DFT results

1. CoNi2Fe (P4/mmm): DFT (LDA) magnetic moment 1.4 μ_B/atom